SnNiPd, (010)-cut slab, with a thickness of about 9 Å, orientation given in the ordered crystal's own axes
functional: vdW-DF-cx
near-Fermi-level density of states (DOS, window half-width ≈ 0.2 eV): 0.598 states/eV per atom

In₂Rh(111) (Fm3̄m, cubic), 7.2 Å thin film
functional: HISS
near-Fermi-level density of states (DOS, window half-width ≈ 0.2 eV): 0.569 states/eV per atom

ruthenium monosulfide (P4/nmm, tetragonal), two-dimensional crystal, 4 monolayers
functional: r²SCAN+D3(BJ)
near-Fermi-level density of states (DOS, window half-width ≈ 0.2 eV): 0.286 states/eV per atom

Ag₆LaBa₂, (101̄0)-cut slab, film thickness ca. 7 Å, Miller–Bravais indices {11-20} in the hexagonal parent, Au substitution at the outermost Ag positions
functional: DFT-LDA
remark: doubtful
near-Fermi-level density of states (DOS, window half-width ≈ 0.2 eV): 0.672 states/eV per atom

Al₂Y₆O (Fm3̄m, cubic)
functional: HISS
near-Fermi-level density of states (DOS, window half-width ≈ 0.2 eV): 0.772 states/eV per atom

Nb₆CN₂(101̄0) (P3̄1m, trigonal), 9.2 Å thin film
functional: r²SCAN
near-Fermi-level density of states (DOS, window half-width ≈ 0.2 eV): 0.637 states/eV per atom

Ga₂Pd₂Ba₃(100) (Immm, orthorhombic), 8.7 Å thin film
functional: r²SCAN+SOC
near-Fermi-level density of states (DOS, window half-width ≈ 0.2 eV): 0.731 states/eV per atom

InCu₃Au₂ (P6̄2m, hexagonal)
functional: GGA-PBEsol
near-Fermi-level density of states (DOS, window half-width ≈ 0.2 eV): 0.343 states/eV per atom

TiMg(101) (P4/nmm, tetragonal), 13.7 Å thin film
functional: r²SCAN+rVV10
near-Fermi-level density of states (DOS, window half-width ≈ 0.2 eV): 0.686 states/eV per atom

CoPrGe (P4/nmm, tetragonal)
functional: BEEF-vdW
remark: doubtful
near-Fermi-level density of states (DOS, window half-width ≈ 0.2 eV): 1.806 states/eV per atom
spin polarization ratio near the Fermi energy: 55.49 %
maximum local spin moment: 2.062 μ_B

Zn₃La₂Mg₃(112̄0) (R3m, rhombohedral), 10.0 Å thin film
functional: WC
near-Fermi-level density of states (DOS, window half-width ≈ 0.2 eV): 0.598 states/eV per atom

K2N2Cl (C2/m)
functional: GGA-PBEsol
near-Fermi-level density of states (DOS, window half-width ≈ 0.2 eV): 0.527 states/eV per atom
G_Hill: 10.57 GPa
polycrystalline Young's modulus (Hill): 26.96 GPa
Poisson's ratio (Hill): 0.275
polycrystalline P-wave velocity: 4.080 km s⁻¹
polycrystalline transverse sound velocity: 2.273 km s⁻¹

ZnCoIrZr(110) (F4̄3m, cubic), 6.5 Å thin film
functional: HSE
near-Fermi-level density of states (DOS, window half-width ≈ 0.2 eV): 0.494 states/eV per atom

gamma-zirconium monohydride(101), 8.1 Å thin film
functional: GGA-PBEsol
near-Fermi-level density of states (DOS, window half-width ≈ 0.2 eV): 0.858 states/eV per atom

SrNiSi2 (R3m)
functional: r²SCAN+rVV10
near-Fermi-level density of states (DOS, window half-width ≈ 0.2 eV): 0.311 states/eV per atom
mean carrier speed at the Fermi energy: 4.822 10⁵ m/s

RuZn2Si (P63/mmc)
functional: GGA-PBEsol
remark: doubtful
near-Fermi-level density of states (DOS, window half-width ≈ 0.2 eV): 0.404 states/eV per atom

In₄Pd₅Hf(110) (P4/mmm, tetragonal), 9.4 Å thin film
functional: vdW-DF3-opt1
remark: doubtful
near-Fermi-level density of states (DOS, window half-width ≈ 0.2 eV): 0.433 states/eV per atom

Mg4Pd3Au (R-3m), (11-20) surface, 11.2 Å film
functional: r²SCAN
near-Fermi-level density of states (DOS, window half-width ≈ 0.2 eV): 0.344 states/eV per atom

In₃RhIr₂Mg₃(101̄0) (P6̄2m, hexagonal), 6.6 Å thin film
functional: r²SCAN
near-Fermi-level density of states (DOS, window half-width ≈ 0.2 eV): 0.391 states/eV per atom

chromium diphosphide (C2/m, monoclinic)
functional: r²SCAN
near-Fermi-level density of states (DOS, window half-width ≈ 0.2 eV): 0.209 states/eV per atom

Sn₆Mg₅Ca(010) (C2/m, monoclinic), 21.5 Å thin film
functional: rev-vdW-DF2
near-Fermi-level density of states (DOS, window half-width ≈ 0.2 eV): 0.456 states/eV per atom

CuNi₂Ru(112̄0) (R3m, rhombohedral), 5.1 Å thin film
functional: GGA-PBEsol
near-Fermi-level density of states (DOS, window half-width ≈ 0.2 eV): 1.631 states/eV per atom
spin polarization ratio near the Fermi energy: -33.96 %
maximum local spin moment: 0.605 μ_B

trinickel phosphide, (001)-cut slab, ~10 Å thick, outermost Ni replaced by Pt
functional: HISS
near-Fermi-level density of states (DOS, window half-width ≈ 0.2 eV): 0.293 states/eV per atom

Ni₂LiSi, (110)-cut slab, ~10 Å thick, outermost Li replaced by Cu
functional: HSE
near-Fermi-level density of states (DOS, window half-width ≈ 0.2 eV): 0.389 states/eV per atom

MgLa3Al2 (P4/mmm), (110) surface, 10.6 Å film
functional: r²SCAN+SOC
near-Fermi-level density of states (DOS, window half-width ≈ 0.2 eV): 0.849 states/eV per atom

Sc3NiZn2 (P4/mmm), (110) surface, 4.6 Å film
functional: DFT-LDA
near-Fermi-level density of states (DOS, window half-width ≈ 0.2 eV): 1.344 states/eV per atom

ZnMg₄Ca₂, (0001)-cut slab, approximately 15 Å thick, indexed in the ordered unit cell, with Li on the outermost Mg sites
functional: HSE
near-Fermi-level density of states (DOS, window half-width ≈ 0.2 eV): 0.473 states/eV per atom

Rh₆Zr₅Sc(010) (Cmmm, orthorhombic), 6.9 Å thin film
functional: GGA-PBEsol
near-Fermi-level density of states (DOS, window half-width ≈ 0.2 eV): 0.677 states/eV per atom

VSiTe (P4/nmm, tetragonal)
functional: r²SCAN
near-Fermi-level density of states (DOS, window half-width ≈ 0.2 eV): 0.589 states/eV per atom

NbZrCAs (P3̄m1, trigonal)
functional: GGA-PBEsol
near-Fermi-level density of states (DOS, window half-width ≈ 0.2 eV): 0.183 states/eV per atom
G_Hill: 130.6 GPa
polycrystalline Young's modulus (Hill): 321.0 GPa
C11: 331.9 GPa
C12: 106.8 GPa
C13: 139.0 GPa

AgIn4 (I4/m)
functional: HISS
near-Fermi-level density of states (DOS, window half-width ≈ 0.2 eV): 0.388 states/eV per atom

Ti₂HfN₂(100) (Immm, orthorhombic), 9.3 Å thin film
functional: GGA-PBEsol
near-Fermi-level density of states (DOS, window half-width ≈ 0.2 eV): 0.635 states/eV per atom